Task: estimate the harmonic transition-state theory on r2SCAN+rVV10//rev-vdW-DF2 result for the reaction HCN* → CH* + N* on Si-terminated Mo3Si(110) (remark: the same calculation in rev-vdW-DF2 missed its lab check on barriers).
Answer: log10 of the forward rate constant in s⁻¹ (200 °C) 3.4, log10 of the forward rate constant in s⁻¹ (300 °C) 5.1, log10 of the forward rate constant in s⁻¹ (400 °C) 6.4, log10 of the backward rate constant in s⁻¹ (300 °C, per site at unit coverages) 5.6 and log10 of the reaction probability per collision from the gas (300 °C) 0.0

Task: estimate the DD-RSH-CAM result for Mo on Ga's site in β-Ga2O3 (C2/m) (on the 4i site with 4 O neighbours at a mean 1.85 Å) (remark: less sure for a partly filled d or f shell; the host's gap may be too wide).
Answer: transition level above valence band (+3/+2) 2.53 eV, transition level below conduction band (+3/+2) 3.21 eV, transition level above valence band (+2/+1) 3.45 eV, transition level below conduction band (+2/+1) 2.29 eV, transition level above valence band (+1/0) 5.38 eV and transition level below conduction band (+1/0) 0.37 eV

Q: What does transition-state theory on ωB97M-V//r2SCAN+rVV10 give for the reaction O-H* + EtI → O-C2H5* + HI (EtI = iodoethane) on amorphous HfO2 film surface with an areal OH density of 6.7/nm² (1.19 nm² cell, gas at 10 Pa) (remark: r2SCAN+rVV10 missed its lab check on sticking probabilities; one patch of a glass that a learned potential made; the saddle may be that of another motion)?
A: The Arrhenius activation energy of the reaction from the adsorbed state (250 °C) is 1.27 eV, the log10 of the rate constant of the reaction from the adsorbed state in s⁻¹ (250 °C) is -0.2, the log10 of the reverse rate constant in s⁻¹ (250 °C) is 6.8 and the log10 of the reaction probability per collision (250 °C) is -8.6.

Q: What does r²SCAN give for an O atom (bonded to 4 Zn; 3.36 Å from the defect) at interstitial H (charge -1; as H on metal; nearest metals Zn at 1.7 Å, Zn at 1.8 Å, Zn at 2.4 Å, Zn at 2.6 Å and Zn at 2.6 Å) in amorphous In-Ga-Zn oxide (In:Ga:Zn = 1:1:4) (remark: not checked against measurements; a learned potential made the glass; usually not the lowest form at this charge; without the cell's charged background, about 0.2 eV higher per unit of positive charge; with the core hole its sign may differ)?
A: The initial-state O 1s binding-energy shift (relative to its element's mean in the defect-free film) is 0.28 eV and the initial-state O 1s binding-energy shift (relative to the same atom without the defect) is -0.01 eV.